First-principles data

- the first transition state in the aqueous cleavage of the Si-Ge bond of SiH2(GeH3)-GeH3 (a cluster model of SiGe) by OH⁻, 2 further explicit waters, etchant at 1 mol/L, associative path; at this point: Si-O forms: ωB97M-V/SMD//B3LYP-D4 Wiberg bond index of the Si–Ge bond to the leaving group 0.99, charge of the central Si in Knizia's intrinsic atomic orbital scheme 0.36 e, IAO-derived partial atomic charge on the Ge being displaced 0.22 e, Wiberg bond order of the Si–O bond being formed 0.14
- second transition state in the aqueous oxidation of the Si-Ge bond of Si(GeH3)(OH)F-GeH3 (a cluster model of SiGe) by peracetic acid, 3 further explicit waters, etchant at 1 mol/L, multistep oxidation; at this point: Ge-O forms, Si-Ge breaks and O-O breaks: ωB97M-V/SMD//B3LYP-D4 Wiberg bond index of the Si–Ge bond to the leaving group 0.71, charge of the central Si in Knizia's intrinsic atomic orbital scheme 1.29 e, IAO-derived partial atomic charge on the Ge being displaced 0.18 e
- the first intermediate in the aqueous cleavage of the Si-Ge bond of SiH2(GeH3)-GeH3 (a cluster model of SiGe) by water, 6 further explicit waters, in pure water, associative path; at this point: adduct: ωB97M-V/SMD//B3LYP-D4 Wiberg bond index of the Si–Ge bond to the leaving group 0.70, charge of the central Si in Knizia's intrinsic atomic orbital scheme 0.59 e, IAO-derived partial atomic charge on the Ge being displaced -0.02 e, WBI(Si–O, new bond) 0.39
- second transition state in the aqueous oxidation of the Si-Ge bond of SiH2(OH)-GeH3 (a cluster model of SiGe) by H2O2 with F⁻, 3 further explicit waters, etchant at 1 mol/L, its parts already together, multistep oxidation; at this point: 2 H transfers: ωB97M-V/SMD//B3LYP-D4 Wiberg bond index of the Si–Ge bond to the leaving group 0.91, charge of the central Si in Knizia's intrinsic atomic orbital scheme 0.90 e, IAO-derived partial atomic charge on the Ge being displaced 0.14 e
- third transition state in the aqueous oxidation of the Si-Ge bond of SiF3-Ge(SiH3)3 (a cluster model of SiGe) by peracetic acid, 3 further explicit waters, etchant at 1 mol/L, multistep oxidation; at this point: Ge-O forms, Si-Ge breaks and O-O breaks: ωB97M-V/SMD//B3LYP-D4 Wiberg bond index of the Si–Ge bond to the leaving group 0.66, charge of the central Si in Knizia's intrinsic atomic orbital scheme 1.72 e, IAO-derived partial atomic charge on the Ge being displaced -0.36 e
- first intermediate in the aqueous cleavage of the Si-Ge bond of SiH3-GeH3 (a cluster model of SiGe) by F⁻ with NH4⁺, 3 further explicit waters, etchant at 1 mol/L, its parts already together, associative path; at this point: adduct: ωB97M-V/SMD//B3LYP-D4 Wiberg bond index of the Si–Ge bond to the leaving group 0.77, charge of the central Si in Knizia's intrinsic atomic orbital scheme 0.72 e, IAO-derived partial atomic charge on the Ge being displaced 0.01 e, WBI(Si–F, new bond) 0.33
- the first transition state in the aqueous cleavage of the Si-Ge bond of Si(GeH3)(OH)2-GeH3 (a cluster model of SiGe) by water, 1 further explicit water, in pure water, direct path with no adduct; at this point: Si-O forms, Si-Ge breaks and H transfer: ωB97M-V/SMD//B3LYP-D4 Wiberg bond index of the Si–Ge bond to the leaving group 0.18, charge of the central Si in Knizia's intrinsic atomic orbital scheme 1.50 e, IAO-derived partial atomic charge on the Ge being displaced -0.37 e, Wiberg bond order of the Si–O bond being formed 0.56
- first reaction intermediate in the hydrolytic scission of the Si–Ge linkage of SiF<sub>3</sub>–Ge(SiH<sub>3</sub>)<sub>3</sub> (modelling SiGe) by H2O in water, 3 further explicit waters, in pure water, associative path; at this point: adduct: ωB97M-V/SMD//B3LYP-D4 Wiberg bond index of the Si–Ge bond to the leaving group 0.84, charge of the central Si in Knizia's intrinsic atomic orbital scheme 1.72 e, IAO-derived partial atomic charge on the Ge being displaced -0.39 e, WBI(Si–O, new bond) 0.67